Calculated properties

r²SCAN gives AgCd2Se4Tl (#121) a volume of 29.1 Å³/atom.